Simulation summary

SevenNet-l3i5 (machine-learned potential) gives the (010) surface of brookite TiO2 [Pbca] (13.8 Å film) a surface energy of 0.8 J/m2. In experiments on TiO2 (brookite, Pbca), the mean surface energy is 1 J/m² (calorimetry).
MACE-MPA-0 (machine-learned potential) predicts that the (10-10) intermetallic CaAg₂Ga surface [R-3m] (7.8 Å film) has a surface energy of 0.6 J/m2.
DFT-PBEsol predicts that the (001) surface of K2UO4 [I4/mmm] (13.2 Å film) has a surface energy of 0.2 J/m2.
DFT-HSE06 predicts that a (100) slab of MgVGe (magnesium vanadium germanide) [P4/nmm] (9.5 Å film) (remark: doubtful: it includes the strain energy of another functional's geometry) has a surface energy of 1.6 J/m2.
DFT-HSE06 predicts that a (010) slab of ZrCoGe (zirconium cobalt germanide) [Pnma] (9.7 Å film) (remark: doubtful: it includes the strain energy of another functional's geometry) has a surface energy of 2.4 J/m2.
DFT-PBEsol predicts that a (100) slab of PdAuSn₆Sb₂ (palladium gold tin antimonide) [C2] (11.6 Å film) (remark: doubtful: the cells may differ in a second way, such as a distortion that only some of them made, so their differences needn't come from the stated change) has a surface energy of 0.4 J/m2.
WC gives the (001) surface of Pd2Ni [I4/mmm] (5.4 Å film) (remark: doubtful: it includes the strain energy of another functional's geometry) a surface energy of 1.8 J/m2.
DFT-r2SCAN gives the (100) intermetallic Y₄Ru₃Ni surface [I4/mmm] (9.5 Å film) a surface energy of 1.6 J/m2.
DFT-PBEsol predicts that the (001) intermetallic MgZn₂ surface [C2/c] (9.7 Å film) has a surface energy of 0.6 J/m2.
DFT-PBEsol gives a (11-20) slab of InCdTiCl₆ (indium cadmium titanium chloride) [P312] (9.9 Å film) a surface energy of 0.2 J/m2.
BEEF-vdW gives a (010) slab of IrSi (iridium silicide) [P2₁/c] (20.5 Å film) (remark: doubtful: it includes the strain energy of another functional's geometry) a surface energy of 2.1 J/m2.
AM05 gives a (11-20) slab of ScIn₃GaN₅ (scandium indium gallium nitride) [R3m] (5.2 Å film) (remark: doubtful: it includes the strain energy of another functional's geometry) a surface energy of 1.5 J/m2.
DFT (LDA) gives the (10-10) intermetallic Ti₂Al surface [P6₃/mmc] (3.9 Å film) (remark: doubtful: it includes the strain energy of another functional's geometry) a surface energy of 2.5 J/m2.
DFT (LDA) gives the (11-20) Zn₂HgS₂Se surface [P3m1] (4.0 Å film) (remark: doubtful: it includes the strain energy of another functional's geometry) a surface energy of 0.5 J/m2.
r²SCAN+rVV10 gives the (11-20) surface of Cs2NaMnH6 [P-3m1] (12.4 Å film) a surface energy of 0.3 J/m2.
DFT-HSE06 predicts that a (100) slab of LaFeSi₃ (lanthanum iron silicide) [I4mm] (6.2 Å film) (remark: doubtful: it includes the strain energy of another functional's geometry) has a surface energy of 1.4 J/m2.
DFT (LDA) predicts that a (100) slab of PbCd₄Te₅ (lead cadmium telluride) [Imm2] (6.9 Å film) (remark: doubtful: it includes the strain energy of another functional's geometry) has a surface energy of 0.3 J/m2.
DFT-HSE06 gives the (010) intermetallic PtAu₄Ag surface [Cmc2₁] (14.8 Å film) (remark: doubtful: it includes the strain energy of another functional's geometry) a surface energy of 1.0 J/m2.
DFT-r2SCAN gives the (001) intermetallic TaPt₂ surface [Pnma] (8.5 Å film) a surface energy of 2.2 J/m2.
DFT-PBEsol predicts that the (010) intermetallic Ba₂Pt₂In surface [C2/c] (6.2 Å film) has a surface energy of 0.8 J/m2.
DFT-r2SCAN predicts that the (110) intermetallic MgHfZrAg surface [P4mm] (8.9 Å film) has a surface energy of 1.6 J/m2.
r²SCAN+rVV10 gives the (001) intermetallic Sr₃Ca₄ surface [I4/mmm] (15.1 Å film) a surface energy of 0.4 J/m2.
PET-OMat-S (machine-learned potential) gives the (0001) Pd surface [R-3m] (20.4 Å film) a surface energy of 1.2 J/m2. Experimentally, Pd (fcc, Fm-3m) has a mean surface energy of 2.1 J/m².
DFT-PBEsol gives the (110) intermetallic PtNi₄ surface [I4/m] (4.0 Å film) a surface energy of 2.7 J/m2.
DFT-PBEsol gives a (110) slab of TiVO₄ (titanium vanadium oxide) [Pmma] (5.3 Å film) a surface energy of 1.0 J/m2.
DFT-r2SCAN predicts that the (010) Ag₂GeSTe₂ surface [Cmc2₁] (7.3 Å film) has a surface energy of 0.1 J/m2.
DFT-PBEsol predicts that a (100) slab of Sr₂NiH₅ (strontium nickel hydride) [I4mm] (5.2 Å film) has a surface energy of 0.7 J/m2.
HSE12s predicts that the (110) intermetallic FeCo₃Ni₂ surface [C2/m] (9.6 Å film) (remark: doubtful: it includes the strain energy of another functional's geometry) has a surface energy of 1.5 J/m2.
DFT-r2SCAN gives the (010) Nb₃AsP₂ surface [Fdd2] (3.6 Å film) a surface energy of 2.0 J/m2.
vdW-DF-cx predicts that the (100) intermetallic TaCo₂Ni surface [I-4m2] (3.6 Å film) (remark: doubtful: it includes the strain energy of another functional's geometry) has a surface energy of 3.3 J/m2.
MACE-MPA-0 (machine-learned potential) gives the (10-10) intermetallic Sc₂Co₃Al surface [P6₃/mmc] (8.7 Å film) a surface energy of 1.9 J/m2.
MACE-MPA-0 (machine-learned potential) gives the (110) intermetallic Sc₅Co₄Sn surface [P4/mmm] (6.5 Å film) a surface energy of 1.4 J/m2.